Calculated properties

crystal  symmetry  functional  computed band-gap energy [eV]
MoCrS4  P-6m2, No. 187  DFT-HSE06  0.6